zinc-blende GaAs (F-43m), Zn on Ga's site next to a vacancy of As, charge 0 by r²SCAN (remark: the vacancy's electrons may be shared out unevenly) -> Bader charge of Ga (mean over 3 atoms 4.9 Å from the defect's centre) 0.66 e, Bader charge of As (mean over 2 atoms 5.2 Å from the defect's centre) -0.67 e
adsorbate-free β-Ga<sub>2</sub>O<sub>3</sub>(010), surface Ga atom (bonded to 4 O; level with the adsorbate-free surface's top heavy atom; one of 2 alike) beside intact adsorbed HCOOH, coverage 0.73 per nm² by r²SCAN on r²SCAN+rVV10 geometries (remark: the surface is metastable, as it has a lower form; at best metastable, as a reacted form is lower; a bond of the surface opens) -> Bader charge of Ga (ground state) 1.88 e, Bader charge of Ga (with the core hole, counting its charge) 2.26 e
Ti3SiC2 (P63/mmc), Ga on C's site by r²SCAN -> Bader charge of Ga -1.07 e, magnetic moment of Ga 0 μB, relaxation volume 14.1 Å³, shortest Ga-Ti distance 2.31 Å
ordered Hf<sub>0.5</sub>Zr<sub>0.5</sub>O<sub>2</sub> (Pc), nearest-neighbor Ga<sub>Hf</sub>–Sr<sub>Hf</sub> pair, polar orthorhombic phase, Hf and Zr in alternate (001) planes, charge -3, atom: Ga with 5 O at 1.89 to 2.28 Å, part of the defect by r²SCAN -> Bader charge of Ga (ground state) 1.95 e
ditungsten nitride (I4<sub>1</sub>/amd), Ga hopping between interstitial positions by r²SCAN -> Bader charge of Ga (at the transition state) -0.13 e, magnetic moment of Ga (at the transition state) 0 μB, relaxation volume (at the transition state) 26.0 Å³, shortest Ga-W distance (at the transition state) 2.22 Å, shortest Ga-N distance (at the transition state) 2.58 Å
wurtzite GaN (P63mc), P on N's site next to a vacancy of Ga, charge -3 by r²SCAN -> Bader charge of Ga (one atom 3.6 Å from the defect's centre) 1.62 e, Bader charge of Ga (mean over 2 atoms 3.7 Å from the defect's centre) 1.61 e
zinc monoxide, nearest-neighbor Ag<sub>Zn</sub>–Ga<sub>Zn</sub> pair, charge 0, atom: Ga with 4 O at 1.82 to 1.88 Å, part of the defect by r²SCAN -> Bader charge of Ga (ground state) 1.86 e
TiC (Fm-3m), Ga on C's site by r²SCAN -> Bader charge of Ga -0.52 e, magnetic moment of Ga 0 μB, relaxation volume 11.8 Å³, shortest Ga-Ti distance 2.38 Å, shortest Ga-C distance 3.07 Å
OH-terminated amorphous InGaZnO<sub>4</sub> (6.9 OH nm⁻²), Ga atom (in C2H5Ga; bonded to C, and to 3 O of the surface) of the adsorbed product of the step O-H* + O-GaEt2* → (O)2GaEt* + C2H6 (earlier: GaEt3 binds at O-H and loses Et as C2H6), coverage 0.86 per nm² by r²SCAN on r²SCAN+rVV10 geometries (remark: one small patch, and a learned potential made the glass; the surface is metastable, as it has a lower form; the product may have lower forms) -> Bader charge of Ga (ground state) 1.62 e, Bader charge of Ga (with the core hole, counting its charge) 1.96 e, adsorbate's gain of Bader electrons with the core hole (which overstates the charge transfer) 0.39